crystal  space group  method  maximum local spin magnetic moment μ_spin within a sphere [μ_B]
KHg2PdBr8  P-1  r2SCAN+rVV10  0.49